DFT results

BaCuScTe2Se (Cmcm, no. 63)
functional: r2SCAN+rVV10
electron band mass: 0.53 mₑ

K2NpGeS4 (P2/m, no. 10)
functional: r2SCAN+rVV10
electron band mass: 8.60 mₑ

C8H18N2S (P-1, no. 2)
functional: r2SCAN+rVV10
electron band mass: 9.00 mₑ

C16H6O10Ti2 (I4122, no. 98)
functional: r2SCAN+rVV10
electron band mass: 7.30 mₑ

NaPuCl4 (P4/mmm)
functional: r2SCAN+rVV10
electron band mass: 14.00 mₑ

Ca2UMoO6 (R3, no. 146)
functional: r2SCAN+U
electron band mass: 3.10 mₑ

NpPuBr5 (P21/m, no. 11)
functional: r2SCAN+rVV10
electron band mass: 6.70 mₑ

LaCeBr5 (P21/m, no. 11)
functional: r2SCAN+U
electron band mass: 47.00 mₑ

HgUI6 (P-1, no. 2)
functional: r2SCAN+rVV10
electron band mass: 48.00 mₑ

Sm3Au3Sb4 (I-43d, no. 220)
functional: r2SCAN+rVV10
electron band mass: 0.28 mₑ

Rb2SrSn2Te4 (C2/m)
functional: r2SCAN+rVV10
electron band mass: 0.27 mₑ

SrCuBe2F8 (C2/m, no. 12)
functional: r²SCAN
electron band mass: 38.00 mₑ